Task: estimate the r²SCAN result for intermetallic TaWMoMn in F-43m, cubic.
Answer: per-atom electron population of the occupied Mn(3d) states 5.9 and occupied Mn 3d band center relative to the Fermi level -1.99 eV

Task: estimate the r²SCAN+rVV10 result for intermetallic CsRb2InBi2 in Ibam, orthorhombic.
Answer: per-atom electron population of the occupied In(5p) states 1.9, per-atom electron population of the occupied Bi(6s) states 1.7, DOS-weighted average of E − E_VBM over occupied Bi 6s states -9.85 eV, per-atom electron population of the occupied Bi(6p) states 4.1 and DOS-weighted average of E − E_VBM over occupied Bi 6p states -1.00 eV

Task: estimate the r²SCAN result for YScZr2N4 (yttrium scandium zirconium nitride) in Imma, orthorhombic.
Answer: per-atom electron population of the occupied Y(4d) states 1.7, occupied Y 4d band center relative to the Fermi level -4.11 eV, per-atom electron population of the occupied Sc(3d) states 1.5, occupied Sc 3d band center relative to the Fermi level -3.74 eV, per-atom electron population of the occupied Zr(4d) states 2.3 and occupied Zr 4d band center relative to the Fermi level -4.28 eV

Q: What does r²SCAN give for intermetallic SrScMg2In4 in R-3m, rhombohedral?
A: The per-atom electron population of the occupied Sc(3d) states is 2.0, the occupied Sc 3d band center relative to the Fermi level is -1.83 eV, the per-atom electron population of the occupied In(5s) states is 1.5, the occupied In 5s band center relative to the Fermi level is -5.56 eV, the per-atom electron population of the occupied In(5p) states is 2.7 and the occupied In 5p band center relative to the Fermi level is -2.43 eV.

Task: estimate the r²SCAN result for Mn2RhN (manganese rhodium nitride) in R3m, rhombohedral.
Answer: per-atom electron population of the occupied Mn(3d) states 5.4, occupied Mn 3d band center relative to the Fermi level -3.16 eV, per-atom electron population of the occupied Rh(4d) states 8.3, occupied Rh 4d band center relative to the Fermi level -2.59 eV, per-atom electron population of the occupied N(2p) states 4.4 and occupied N 2p band center relative to the Fermi level -5.47 eV

Task: estimate the r²SCAN result for apatite-type Sr5V3O12Br.
Answer: per-atom electron population of the occupied V(3d) states 3.0, DOS-weighted average of E − E_VBM over occupied V 3d states -2.74 eV, per-atom electron population of the occupied O(2p) states 5.0, DOS-weighted average of E − E_VBM over occupied O 2p states -1.64 eV, per-atom electron population of the occupied Br(4p) states 5.7 and DOS-weighted average of E − E_VBM over occupied Br 4p states -1.18 eV

Q: What does r²SCAN+rVV10 give for ordered Ba0.5Ca0.5LaSe2 in P2/m, monoclinic?
A: The per-atom electron population of the occupied Ba(5p) states is 6.0, the occupied Ba 5p band center relative to the Fermi level is -14.05 eV, the per-atom electron population of the occupied La(5d) states is 2.1, the per-atom electron population of the occupied La(4f) states is 0.2, the occupied La 4f band center relative to the Fermi level is -2.78 eV and the per-atom electron population of the occupied Se(4p) states is 4.9.

Task: estimate the r²SCAN result for VMoSi in P-62m.
Answer: per-atom electron population of the occupied V(3d) states 4.0, occupied V 3d band center relative to the Fermi level -1.90 eV, per-atom electron population of the occupied Mo(4d) states 5.4, occupied Mo 4d band center relative to the Fermi level -2.85 eV, per-atom electron population of the occupied Si(3p) states 2.9 and occupied Si 3p band center relative to the Fermi level -4.04 eV

Task: estimate the r²SCAN+rVV10 result for C6H4IN3 in P2_1/c, monoclinic.
Answer: per-atom electron population of the occupied I(5p) states 4.8 and DOS-weighted average of E − E_VBM over occupied I 5p states -1.92 eV

Task: estimate the r²SCAN result for Nb4AuGeC2 in P-6m2, hexagonal.
Answer: per-atom electron population of the occupied Nb(4d) states 4.1, occupied Nb 4d band center relative to the Fermi level -3.29 eV, per-atom electron population of the occupied Au(5d) states 9.5, occupied Au 5d band center relative to the Fermi level -4.72 eV, per-atom electron population of the occupied Ge(4s) states 1.4 and occupied Ge 4s band center relative to the Fermi level -9.05 eV

Task: estimate the r²SCAN result for ScIr2O6 (scandium iridium oxide) in P-31m, trigonal.
Answer: per-atom electron population of the occupied Sc(3d) states 1.1, occupied Sc 3d band center relative to the Fermi level -4.28 eV, per-atom electron population of the occupied Ir(5d) states 6.5, occupied Ir 5d band center relative to the Fermi level -3.92 eV, per-atom electron population of the occupied O(2p) states 4.9 and occupied O 2p band center relative to the Fermi level -4.45 eV

Q: What does r²SCAN give for La4Rh4O11 (lanthanum rhodium oxide) in Pm, monoclinic?
A: The per-atom electron population of the occupied O(2p) states is 4.8 and the DOS-weighted average of E − E_VBM over occupied O 2p states is -4.04 eV.

Q: What does r²SCAN give for BaLaIr4Ge4 (barium lanthanum iridium germanide) in P4/mmm, tetragonal?
A: The per-atom electron population of the occupied Ba(5p) states is 6.0, the occupied Ba 5p band center relative to the Fermi level is -13.63 eV, the per-atom electron population of the occupied La(5d) states is 2.1, the occupied La 5d band center relative to the Fermi level is -3.32 eV, the per-atom electron population of the occupied La(4f) states is 0.2 and the occupied La 4f band center relative to the Fermi level is -2.48 eV.

Task: estimate the r²SCAN+rVV10 result for C6H12CaN4O9S2 in P-1.
Answer: per-atom electron population of the occupied C(2p) states 2.8, DOS-weighted average of E − E_VBM over occupied C 2p states -4.39 eV, per-atom electron population of the occupied O(2p) states 4.9, DOS-weighted average of E − E_VBM over occupied O 2p states -3.15 eV, per-atom electron population of the occupied N(2p) states 3.4 and DOS-weighted average of E − E_VBM over occupied N 2p states -4.43 eV

Q: What does r²SCAN+rVV10 give for C18H14N2S4 in P2_1/c, monoclinic?
A: The per-atom electron population of the occupied S(3p) states is 3.8 and the DOS-weighted average of E − E_VBM over occupied S 3p states is -4.49 eV.

Task: estimate the r²SCAN+U result for Rb3WF6 (rubidium tungsten fluoride) in P4/mnc, tetragonal.
Answer: per-atom electron population of the occupied Rb(4p) states 6.0, DOS-weighted average of E − E_VBM over occupied Rb 4p states -10.84 eV, per-atom electron population of the occupied W(5d) states 3.8, DOS-weighted average of E − E_VBM over occupied W 5d states -2.49 eV, per-atom electron population of the occupied F(2p) states 5.7 and DOS-weighted average of E − E_VBM over occupied F 2p states -4.89 eV

Task: estimate the r²SCAN result for intermetallic Ir2HfGa in P4/mmm, tetragonal.
Answer: per-atom electron population of the occupied Ga(4p) states 2.3 and occupied Ga 4p band center relative to the Fermi level -4.57 eV

Q: What does r²SCAN give for intermetallic Ho2RhIn8 in P4/mmm, tetragonal?
A: The per-atom electron population of the occupied In(5p) states is 2.0 and the occupied In 5p band center relative to the Fermi level is -3.37 eV.

Task: estimate the r²SCAN+rVV10 result for HgSn2As2 (mercury tin arsenide) in R-3m, rhombohedral.
Answer: per-atom electron population of the occupied Hg(5d) states 9.9, occupied Hg 5d band center relative to the Fermi level -7.14 eV, per-atom electron population of the occupied Sn(5s) states 1.5, occupied Sn 5s band center relative to the Fermi level -7.02 eV, per-atom electron population of the occupied Sn(5p) states 2.5 and occupied Sn 5p band center relative to the Fermi level -3.43 eV

Task: estimate the r²SCAN+rVV10 result for PtSnTe4 (platinum tin telluride) in P2/m, monoclinic.
Answer: per-atom electron population of the occupied Pt(5d) states 8.8, occupied Pt 5d band center relative to the Fermi level -4.21 eV, per-atom electron population of the occupied Sn(5s) states 1.5, occupied Sn 5s band center relative to the Fermi level -7.79 eV, per-atom electron population of the occupied Sn(5p) states 2.3 and per-atom electron population of the occupied Te(5s) states 1.9

Task: estimate the r²SCAN result for Sr9Sn3O2 in P-3m1.
Answer: per-atom electron population of the occupied Sn(5s) states 1.7, DOS-weighted average of E − E_VBM over occupied Sn 5s states -6.74 eV, per-atom electron population of the occupied Sn(5p) states 4.5, DOS-weighted average of E − E_VBM over occupied Sn 5p states -1.37 eV, per-atom electron population of the occupied O(2p) states 5.4 and DOS-weighted average of E − E_VBM over occupied O 2p states -4.59 eV

Task: estimate the r²SCAN result for ScTaRuRh in F-43m.
Answer: per-atom electron population of the occupied Sc(3d) states 1.8, occupied Sc 3d band center relative to the Fermi level -3.19 eV, per-atom electron population of the occupied Ta(5d) states 3.8, occupied Ta 5d band center relative to the Fermi level -3.42 eV, per-atom electron population of the occupied Ru(4d) states 7.4 and occupied Ru 4d band center relative to the Fermi level -3.16 eV

Task: estimate the r²SCAN+rVV10 result for C16H11F3N2O3 in P-1, triclinic.
Answer: per-atom electron population of the occupied C(2p) states 2.7, DOS-weighted average of E − E_VBM over occupied C 2p states -5.29 eV, per-atom electron population of the occupied H(1s) states 0.7, DOS-weighted average of E − E_VBM over occupied H 1s states -5.91 eV, per-atom electron population of the occupied O(2p) states 4.3 and DOS-weighted average of E − E_VBM over occupied O 2p states -4.53 eV

Task: estimate the r²SCAN result for CaScRuO6 in P-31c.
Answer: per-atom electron population of the occupied Sc(3d) states 1.2, occupied Sc 3d band center relative to the Fermi level -3.15 eV, per-atom electron population of the occupied Ru(4d) states 5.2, occupied Ru 4d band center relative to the Fermi level -5.61 eV, per-atom electron population of the occupied O(2p) states 4.8 and occupied O 2p band center relative to the Fermi level -2.70 eV

Q: What does r²SCAN give for Co2NiPdAl4 in R-3m?
A: The per-atom electron population of the occupied Al(3p) states is 2.4 and the occupied Al 3p band center relative to the Fermi level is -4.44 eV.

Q: What does r²SCAN give for YAu5 in P-62m?
A: The per-atom electron population of the occupied Y(4d) states is 2.3, the occupied Y 4d band center relative to the Fermi level is -3.45 eV, the per-atom electron population of the occupied Au(5d) states is 9.7 and the occupied Au 5d band center relative to the Fermi level is -4.59 eV.

Q: What does r²SCAN give for Ti10In3Sb3 (titanium indium antimonide) in P-62m, hexagonal?
A: The per-atom electron population of the occupied Ti(3d) states is 3.0, the occupied Ti 3d band center relative to the Fermi level is -1.39 eV, the per-atom electron population of the occupied In(5s) states is 1.2, the occupied In 5s band center relative to the Fermi level is -6.15 eV, the per-atom electron population of the occupied In(5p) states is 2.7 and the occupied In 5p band center relative to the Fermi level is -2.42 eV.

Task: estimate the r²SCAN result for Y5ON4 in Immm.
Answer: per-atom electron population of the occupied Y(4d) states 1.5, occupied Y 4d band center relative to the Fermi level -3.76 eV, per-atom electron population of the occupied O(2p) states 4.9, occupied O 2p band center relative to the Fermi level -5.95 eV, per-atom electron population of the occupied N(2p) states 4.2 and occupied N 2p band center relative to the Fermi level -3.58 eV

Q: What does r²SCAN give for VCrAlC in P-3m1?
A: The per-atom electron population of the occupied C(2p) states is 3.2 and the occupied C 2p band center relative to the Fermi level is -4.75 eV.

Q: What does r²SCAN give for intermetallic Sr2NiCu6Zn in C2/m, monoclinic?
A: The per-atom electron population of the occupied Ni(3d) states is 9.0, the occupied Ni 3d band center relative to the Fermi level is -1.34 eV, the per-atom electron population of the occupied Cu(3d) states is 9.8, the occupied Cu 3d band center relative to the Fermi level is -3.14 eV, the per-atom electron population of the occupied Zn(3d) states is 10 and the occupied Zn 3d band center relative to the Fermi level is -7.53 eV.

Q: What does r²SCAN+rVV10 give for KNaCuBr3 (potassium sodium copper bromide) in P2_1/m, monoclinic?
A: The per-atom electron population of the occupied K(3p) states is 6.0, the DOS-weighted average of E − E_VBM over occupied K 3p states is -13.31 eV, the per-atom electron population of the occupied Cu(3d) states is 9.9, the DOS-weighted average of E − E_VBM over occupied Cu 3d states is -0.98 eV, the per-atom electron population of the occupied Br(4p) states is 5.7 and the DOS-weighted average of E − E_VBM over occupied Br 4p states is -2.80 eV.

Task: estimate the r²SCAN result for intermetallic Au5Al3 in P4/mmm, tetragonal.
Answer: per-atom electron population of the occupied Au(5d) states 9.6, occupied Au 5d band center relative to the Fermi level -5.45 eV, per-atom electron population of the occupied Al(3p) states 2.4 and occupied Al 3p band center relative to the Fermi level -4.74 eV